DFT results

Q: What does DFT (r2SCAN) give for inverse Heusler Fe₂MnGa (remark: metallic, and in good metals electrons carry most of the heat)?
A: The bulk over shear modulus is 2.50, the longitudinal sound speed is 5.48 km/s, the transverse sound speed is 2.80 km/s, the mean sound speed is 3.14 km/s, the Debye temperature is 402 K and the minimum lattice thermal conductivity is 1.1 W/(m K).

Task: estimate the DFT (r2SCAN) result for Ca₃AuO in Pm3̄m, no. 221 (remark: metallic, and in good metals electrons carry most of the heat).
Answer: bulk over shear modulus 1.87, longitudinal sound speed 4.52 km/s, transverse sound speed 2.52 km/s, mean sound speed 2.81 km/s, Debye temperature 302 K and minimum lattice thermal conductivity 0.69 W/(m K)

Q: What does DFT (r2SCAN) give for Y2AlSi in Amm2 (remark: metallic, and in good metals electrons carry most of the heat)?
A: The bulk over shear modulus is 1.38, the longitudinal sound speed is 6.13 km/s, the transverse sound speed is 3.72 km/s, the mean sound speed is 4.11 km/s, the Debye temperature is 427 K and the minimum lattice thermal conductivity is 0.92 W/(m K).

Q: What does DFT (r2SCAN) give for Ti₂MnFeIr₂Ga₂ in P4̄m2, no. 115 (remark: metallic, and in good metals electrons carry most of the heat)?
A: The bulk over shear modulus is 2.62, the longitudinal sound speed is 4.85 km/s, the transverse sound speed is 2.44 km/s, the mean sound speed is 2.74 km/s, the Debye temperature is 338 K and the minimum lattice thermal conductivity is 0.93 W/(m K).

Q: What does DFT (r2SCAN) give for Bi4Ti3O12 in C2/m?
A: The bulk over shear modulus is 2.09, the longitudinal sound speed is 4.34 km/s, the transverse sound speed is 2.34 km/s, the mean sound speed is 2.62 km/s, the Debye temperature is 332 K and the minimum lattice thermal conductivity is 0.91 W/(m K).

Task: estimate the r²SCAN+rVV10 result for PtTeS in P3m1, no. 156 (remark: metallic, and in good metals electrons carry most of the heat).
Answer: bulk over shear modulus 1.59, longitudinal sound speed 3.55 km/s, transverse sound speed 2.07 km/s, mean sound speed 2.30 km/s, Debye temperature 248 K and minimum lattice thermal conductivity 0.56 W/(m K)

Task: estimate the DFT (r2SCAN) result for LaYRu₄P₄ in P4/mmm, no. 123 (remark: metallic, and in good metals electrons carry most of the heat).
Answer: bulk over shear modulus 1.67, longitudinal sound speed 5.80 km/s, transverse sound speed 3.34 km/s, mean sound speed 3.71 km/s, Debye temperature 433 K and minimum lattice thermal conductivity 1.1 W/(m K)

Task: estimate the DFT (r2SCAN) result for Ca2MnWN4 in Pmn21.
Answer: bulk over shear modulus 5.03, longitudinal sound speed 5.01 km/s, transverse sound speed 1.99 km/s, mean sound speed 2.25 km/s, Debye temperature 270 K and minimum lattice thermal conductivity 0.81 W/(m K)